Computed values

Calculations on Ba3As2S8 (space group P-3m1) with BLYP yield a direction-averaged hole mass mh (harmonic mean) of 0.762 m_0.
With MS0, we obtain for alpha-mercury sulfide a direction-averaged hole mass mh (harmonic mean) of 0.972 m_0.
With rSCAN, we obtain for Ba4CuAuSb2 (space group P4/mmm, tetragonal) (on the lattice of Ba4CuAuAs2) a direction-averaged hole mass mh (harmonic mean) of 0.132 m_0.
Calculations on Mg3TeSe2 (space group Immm) with GLLB-SC yield a direction-averaged hole mass mh (harmonic mean) of 0.518 m_0.
With DFT (PBEsol), we obtain for SiC2N4 (space group Pn-3m, cubic) (+3% biaxial strain in the (001) plane, other dimensions held) (remark: doubtful) a direction-averaged hole mass mh (harmonic mean) of 0.913 m_0.
With DFT (r2SCAN), we obtain for ordered Ag2CdSi0.5Ge0.5S4 (space group Pm, monoclinic) (+2% biaxial strain in the (001) plane) a direction-averaged hole mass mh (harmonic mean) of 0.729 m_0, an E_strained − E_unstrained of 4.035 meV/atom and a mean in-plane stress σ∥ (positive = tensile) of 1.488 GPa.
Calculations on Pb3ZrTi2O9 (space group Pm, monoclinic) (+0.8% uniaxial strain along [001]) with DFT (PBEsol) (remark: doubtful) yield a direction-averaged hole mass mh (harmonic mean) of 0.518 m_0.
With SOGGA, we obtain for Hf3Si4C7 (space group R3m) (remark: doubtful) a direction-averaged hole mass mh (harmonic mean) of 2.277 m_0.
Experimentally, YCrO3 (Pnma) has an ordered moment of 2.96 μB (for Cr, 4.2 K). Calculations on orthorhombic yttrium chromite with r²SCAN+rVV10 (remark: not the ground state) yield a direction-averaged hole mass mh (harmonic mean) of 2.618 m_0 and a highest spin magnetic moment among all atomic sites of 2.822 μ_B.
Calculations on RbBi2NbSe6 (space group C2/m) with DFT (r2SCAN) yield a direction-averaged hole mass mh (harmonic mean) of 0.649 m_0.
With mBJ, we obtain for Li8SnPbO8 (space group Amm2, orthorhombic) (on the lattice of Li8SnGeO8) a direction-averaged hole mass mh (harmonic mean) of 1.553 m_0.
With rVV10, we obtain for C10H8Cl2F2N2Pt (space group P-1, triclinic) (at 1.5 GPa) (remark: doubtful) a direction-averaged hole mass mh (harmonic mean) of 5.852 m_0.
Calculations on PbSnS2 (space group Amm2, orthorhombic) (-0.5% biaxial strain in the (001) plane) with rVV10 yield a direction-averaged hole mass mh (harmonic mean) of 0.224 m_0, an E_strained − E_unstrained of 0.493 meV/atom and a mean in-plane stress σ∥ (positive = tensile) of -0.611 GPa.
Calculations on RbKSrCr2O8 (space group R3m, rhombohedral) (+3% biaxial strain in the (0001) plane) with DFT (PBEsol) (remark: doubtful) yield a direction-averaged hole mass mh (harmonic mean) of 3.125 m_0.
With hybrid DFT (HSE06), we obtain for Rb4F3Br (space group Pmmm, orthorhombic) (on the lattice of Cs4F3Br) (remark: doubtful) a direction-averaged hole mass mh (harmonic mean) of 2.265 m_0.
With rVV10, we obtain for C6H9N3S2 (space group P21, monoclinic) (remark: doubtful) a direction-averaged hole mass mh (harmonic mean) of 3.698 m_0.
With TM, we obtain for Ca3PbSe4 (space group I4/mmm) a direction-averaged hole mass mh (harmonic mean) of 0.202 m_0.
Calculations on Hf4Ni4TlInSb2 (space group I-4, tetragonal) with DFT (PBEsol) yield a direction-averaged hole mass mh (harmonic mean) of 0.551 m_0.
With GLLB-SC, we obtain for calcite-type InBO3 (space group R-3c) a direction-averaged hole mass mh (harmonic mean) of 1.556 m_0.
With r²SCAN+D4, we obtain for C2H4N2S2 (space group P21/c, monoclinic) (at 2 GPa) (remark: doubtful) a direction-averaged hole mass mh (harmonic mean) of 2.467 m_0.
Calculations on LiZrIrSi (space group F-43m, cubic) with WC yield a direction-averaged hole mass mh (harmonic mean) of 0.666 m_0, a Hill-averaged shear modulus GH of 76.48 GPa, a Young's modulus (Voigt–Reuss–Hill average) of 199.2 GPa, an elastic constant C11 of 237.7 GPa and an elastic constant C12 of 133.6 GPa.
Calculations on NaLiZnTe2 (space group P3m1) (+1.5% biaxial strain in the (0001) plane) with DFT (PBEsol) yield a direction-averaged hole mass mh (harmonic mean) of 0.349 m_0, an E_strained − E_unstrained of 2.161 meV/atom and a mean in-plane stress σ∥ (positive = tensile) of 0.980 GPa.
With AM05, we obtain for ordered Mg0.5Cd0.5Se0.5Te0.5 (space group R3m, rhombohedral) a direction-averaged hole mass mh (harmonic mean) of 0.263 m_0.
With DFT (PBEsol), we obtain for Sn2TiO4 (space group P42/mbc, tetragonal) (+3% uniaxial strain along [110], other dimensions held) a direction-averaged hole mass mh (harmonic mean) of 0.805 m_0, an E_strained − E_unstrained of 4.525 meV/atom and a uniaxial stress σ (positive in tension) of 3.435 GPa.